Calculated properties

DFT-LDA gives Sc$_5$Cu$_4$Al (P4/mmm) (+4.5% strain applied along the [100] axis) a density of states within about 0.2 eV of the Fermi level of 0.745 states/eV per atom.

r2SCAN meta-GGA gives Ba$_3$ScO (Pm-3m) a density of states within about 0.2 eV of the Fermi level of 1.567 states/eV per atom.

MS2 predicts that CdNbF$_6$ (Fm-3m) (remark: doubtful: the average over energy may be far from the value at the Fermi level itself, and can even change the other way) has a density of states within about 0.2 eV of the Fermi level of 1.961 states/eV per atom.

r2SCAN meta-GGA gives cubic lanthanum orthoferrite a density of states within about 0.2 eV of the Fermi level of 0.308 states/eV per atom, a spin polarisation near the Fermi level of -38.22 % and a largest spin moment on one atom of 3.612 μB. Experiment gives LaFeO3 (orthorhombic perovskite, Pnma) an ordered moment of 4.4 μB (for Fe, neutron diffraction).

BEEF-vdW predicts that Ga$_5$N$_2$PSb$_2$ (R3m) (5 GPa) has a density of states within about 0.2 eV of the Fermi level of 0.163 states/eV per atom.

vdW-DF3-opt2 gives Zr$_6$AlSi (P-6m2) a density of states within about 0.2 eV of the Fermi level of 0.675 states/eV per atom.

DFT (PBEsol) predicts that RePd$_7$Pt (Imm2) has a density of states within about 0.2 eV of the Fermi level of 1.058 states/eV per atom.

OFR2 predicts that TaRu$_2$In (Fm-3m) (under +2.25% shear between [110] and [001]) (remark: doubtful: the average over energy may be far from the value at the Fermi level itself, and can even change the other way) has a density of states within about 0.2 eV of the Fermi level of 0.143 states/eV per atom.

r2SCAN+D3(BJ) gives HfSnS$_2$Se$_2$ (Cm) a density of states within about 0.2 eV of the Fermi level of 0.081 states/eV per atom.

r2SCAN meta-GGA gives Nb (niobium metal) (Pm-3n) a density of states within about 0.2 eV of the Fermi level of 1.356 states/eV per atom.

revTPSS predicts that Au$_3$BiO$_6$ (Cmmm) (same cell size and shape as Cu$_3$BiO$_6$) has a density of states within about 0.2 eV of the Fermi level of 0.402 states/eV per atom.

r2SCAN meta-GGA gives W3MoSi2 (Fmm2) (on the lattice of Ta3MoSi2) a density of states within about 0.2 eV of the Fermi level of 0.646 states/eV per atom.

HSE06 hybrid DFT predicts that ScPt2Pb (Cmcm) has a density of states within about 0.2 eV of the Fermi level of 0.346 states/eV per atom.

r2SCAN meta-GGA predicts that Zr$_2$CoNi (Amm2) (-3% uniaxial deformation along [001], cell otherwise fixed) has a density of states within about 0.2 eV of the Fermi level of 0.799 states/eV per atom, a mean Fermi velocity of 3.190 10⁵ m/s, an energy relative to the unstrained cell of 9.449 meV/atom and a uniaxial stress, positive in tension of -6.182 GPa.

r2SCAN meta-GGA predicts that Cd$_8$Al (I4/mmm) has a density of states within about 0.2 eV of the Fermi level of 0.315 states/eV per atom.

DFT (PBEsol) gives hexagonal close-packed aluminum (under +5.4% shear between [0001] and [11-20]) a density of states within about 0.2 eV of the Fermi level of 0.421 states/eV per atom and a mean Fermi velocity of 14.40 10⁵ m/s.

r2SCAN meta-GGA predicts that YHf2Al4 (I4/mmm) has a density of states within about 0.2 eV of the Fermi level of 0.693 states/eV per atom.

r2SCAN meta-GGA gives B20 chromium monosilicide (+1.5% biaxial strain parallel to (110)) (remark: doubtful: the average over energy may be far from the value at the Fermi level itself, and can even change the other way) a density of states within about 0.2 eV of the Fermi level of 1.001 states/eV per atom.

HSE06 hybrid DFT gives AgNi$_2$Sn$_4$ (R-3m) (remark: doubtful) a density of states within about 0.2 eV of the Fermi level of 0.262 states/eV per atom.

DFT-LDA gives B19 Mg$_{0.5}$Cd$_{0.5}$ a density of states within about 0.2 eV of the Fermi level of 0.278 states/eV per atom, a mean Fermi velocity of 9.705 10⁵ m/s, a shear modulus (Hill average) of 30.70 GPa, a Young's modulus (Hill average) of 79.68 GPa, a Poisson's ratio (Hill average) of 0.298 and a longitudinal speed of sound in a polycrystal of 4.248 km/s.

DFT (PBEsol) predicts that MgTaAu$_6$ (P4/mmm) (-1.2% biaxial strain parallel to (100)) has a density of states within about 0.2 eV of the Fermi level of 0.654 states/eV per atom, an energy relative to the unstrained cell of 0.564 meV/atom and a mean in-plane stress, positive in tension of -0.610 GPa.

vdW-DF-cx predicts that Ba$_6$MgAu (I4/mmm) has a density of states within about 0.2 eV of the Fermi level of 1.217 states/eV per atom.

r2SCAN meta-GGA predicts that AuAg$_4$CuSn$_4$ (Pm) (+2% biaxial strain parallel to (001)) (remark: doubtful) has a density of states within about 0.2 eV of the Fermi level of 0.298 states/eV per atom.

DFT (PBEsol) gives Pb$_4$HgTe$_5$ (I4/mmm) (-1% biaxial strain parallel to (001)) (remark: doubtful: the average over energy may be far from the value at the Fermi level itself, and can even change the other way) a density of states within about 0.2 eV of the Fermi level of 0.263 states/eV per atom.

DFT (PBEsol) gives W2N (P-31m) a density of states within about 0.2 eV of the Fermi level of 0.536 states/eV per atom, a shear modulus (Hill average) of 139.9 GPa, a Young's modulus (Hill average) of 371.5 GPa, an elastic constant C11 of 525.8 GPa, an elastic constant C12 of 214.4 GPa and an elastic constant C13 of 323.0 GPa. Experiment gives W2N (fcc, Fm-3m) a Young's modulus of 295 GPa (film, 298 K, nanoindentation).

r2SCAN meta-GGA gives Mn$_3$Sb (Cmcm) (same cell size and shape as Mn$_3$As) a density of states within about 0.2 eV of the Fermi level of 0.642 states/eV per atom, a spin polarisation near the Fermi level of -25.67 % and a largest spin moment on one atom of 3.753 μB.

SCAN gives TaRh (P2$_1$/m) a density of states within about 0.2 eV of the Fermi level of 0.598 states/eV per atom and a mean Fermi velocity of 5.019 10⁵ m/s.

DFT-LDA gives HfS2Se2Ta (C2/m, monoclinic) a density of states within about 0.2 eV of the Fermi level of 0.372 states/eV per atom.

HSE06 hybrid DFT predicts that NbAlCo (P6$_3$/mmc) (remark: doubtful: a missing or small moment may come from starting with too little spin, or none) has a density of states within about 0.2 eV of the Fermi level of 0.352 states/eV per atom, a shear modulus (Hill average) of 68.11 GPa, a Young's modulus (Hill average) of 183.3 GPa, an elastic constant C11 of 296.1 GPa, an elastic constant C12 of 213.8 GPa and an elastic constant C13 of 105.7 GPa.

MGGAC predicts that PtNi$_3$SiGe (P-6m2) has a density of states within about 0.2 eV of the Fermi level of 0.563 states/eV per atom.

v2-sregTM predicts that TiMoMn$_4$ (F-43m) (under biaxial strain of +1.6% in the (001) plane, other dimensions fixed) (remark: doubtful: the average over energy may be far from the value at the Fermi level itself, and can even change the other way) has a density of states within about 0.2 eV of the Fermi level of 1.576 states/eV per atom.

AM05 gives Ti$_2$Fe$_2$Rh$_2$ZnAl (P-4m2) a density of states within about 0.2 eV of the Fermi level of 0.872 states/eV per atom, a spin polarisation near the Fermi level of -35.40 % and a largest spin moment on one atom of 0.262 μB.